First-principles data

crystal & space group & case & method & result & measured \\
\hline
Br$_{4}$Cs$_{2}$V & Imma & - & r²SCAN+U & cell volume per atom 37.8 Å3/atom & - \\
AsCa$_{2}$NiO$_{6}$ & Cmc2$_{1}$ & - & r²SCAN+U & computed VBM–CBM gap 1.67 eV & - \\
Cl$_{4}$SSe$_{3}$Ti$_{3}$ & P1 & - & HSEsol & formation energy per atom -1.50 eV/atom & - \\
Ni2V5S10 & C2/m & double counting: fixed, kelvin: 600 & PBEsol+DMFT at 600 K with a fixed double counting, paramagnetic & DMFT gap in the paramagnetic phase 0.0 eV; mass enhancement m*/m from DFT+DMFT 2.1; Sommerfeld coefficient γ per formula unit from DMFT 106.9 mJ/(mol K²); largest long-time local moment (z component, paramagnetic DMFT) 1.0 μ_B; largest instantaneous local magnetic moment along one axis from DMFT 2.05 μ_B & - \\
Co$_{2}$Si$_{2}$Zr & I4/mmm & - & PBE & formation energy per atom -0.81 eV/atom & - \\
C$_{2}$Cl$_{2}$O$_{2}$Pt & P-1 & - & r²SCAN+D4 & density 3.75 g/cc; energy relative to competing phases 98 meV/atom & - \\
InLi$_{3}$Si$_{2}$Zn & I2$_{1}$2$_{1}$2$_{1}$ & - & r²SCAN+rVV10 & density 3.73 g/cc; energy relative to competing phases 55 meV/atom; cohesive energy 2.91 eV/atom & - \\
Bi$_{2}$CaSr$_{3}$ & Immm & - & r2SCAN & density 5.25 g/cc; energy relative to competing phases 21 meV/atom; cohesive energy 2.97 eV/atom & - \\
Cs$_{2}$FeNiO$_{4}$ & Cm & double counting: following, kelvin: 600 & PBEsol+DMFT at 600 K, paramagnetic & DMFT gap in the paramagnetic phase 3.2 eV; largest long-time local moment (z component, paramagnetic DMFT) 4.5 μ_B; largest instantaneous local magnetic moment along one axis from DMFT 4.55 μ_B & - \\
Hf$_{2}$P$_{5}$Pa$_{2}$Th & P6$_{3}$/mmc & - & r2SCAN & cell volume per atom 21.1 Å3/atom & - \\
NaHgIn4 & Pmmm & - & r2SCAN & magnetization M 0.00 μB per atom & - \\
AgK$_{2}$Se$_{4}$V & Fddd & - & HSE06 & computed VBM–CBM gap 1.97 eV & - \\
IrMn$_{2}$Ni & P4/mmm & - & r2SCAN & max. atomic moment 3.59 μ_B; μ_0M_s 0.00 T; absolute DOS spin polarization at E$_{F}$ 0.0 %; FM stabilisation energy against the most favourable competing order -11 meV per magnetic atom & - \\
Br$_{2}$Ca$_{5}$S$_{4}$ & P-3m1 & - & r²SCAN+rVV10 & energy per unit area required to peel a layer from the bulk 12.0 meV/Å^2 & - \\
FeLi$_{4}$Pd$_{5}$ & P4/mmm & - & r2SCAN & density 7.75 g/cc; energy relative to competing phases 37 meV/atom; cohesive energy 3.48 eV/atom; DOS(E$_{F}$) 0.35 per eV per atom & - \\
Al$_{2}$LaNi & Pnma & - & r2SCAN & density 5.42 g/cc; energy relative to competing phases 142 meV/atom; cohesive energy 4.41 eV/atom; DOS(E$_{F}$) 0.87 per eV per atom & - \\
Co3OF5 & P1 & - & PBE+U & density 4.51 g/cc & - \\
beta-GaO(OH) & Pmn21 & - & optB86b-vdW & density 5.30 g/cc; energy relative to competing phases 9 meV/atom & GaO(OH) (orthorhombic, Pnma): density = 5.23 g/cm³ (298 K) \\
MgAgAs-type ErPtSb & - & - & r2SCAN & density 11.55 g/cc; energy relative to competing phases -204 meV/atom & - \\
AsLaTe & Pnma & - & r2SCAN & magnetization M 0.00 μB per atom & - \\
cadmium metaborate & I-4 & - & r2SCAN & density 5.07 g/cc; energy relative to competing phases 52 meV/atom; cohesive energy 5.75 eV/atom & - \\
Ba2GeAs2 & P21/c & - & r²SCAN+rVV10 & density 5.29 g/cc; energy relative to competing phases -23 meV/atom; cohesive energy 4.04 eV/atom & - \\
KPb$_{3}$Se$_{4}$ & Pm-3m & - & r2SCAN & cell volume per atom 29.1 Å3/atom & - \\
Au$_{3}$Cd$_{3}$Tb & Fmm2 & - & r2SCAN & density 12.70 g/cc; energy relative to competing phases 43 meV/atom; DOS(E$_{F}$) 0.39 per eV per atom & - \\
HfS3 & P21/m & - & r²SCAN+D4 & formation energy per atom -1.39 eV/atom & - \\
lithium dihydrogen arsenate & P4$_{2}$cm & - & r²SCAN+rVV10 & formation energy per atom -1.46 eV/atom & - \\
La3ScO6 & R3 & - & r2SCAN & formation energy per atom -3.65 eV/atom & - \\
NbWC & R3m & - & r2SCAN & magnetization M 0.00 μB per atom & - \\
Ag$_{6}$Al$_{2}$O$_{9}$Si$_{2}$ & P1 & - & r2SCAN & magnetization M 0.00 μB per atom & - \\
Ag$_{2}$Se$_{4}$SiSr & I-42m & - & HSE06 & cell volume per atom 25.4 Å3/atom & - \\
N$_{5}$U$_{4}$Zr & I4/m & - & r2SCAN & density 13.08 g/cc; energy relative to competing phases 30 meV/atom; cohesive energy 6.74 eV/atom; DOS(E$_{F}$) 0.66 per eV per atom & - \\
beta-AlAu$_{2}$Cu & - & - & r2SCAN & computed VBM–CBM gap 0.00 eV & - \\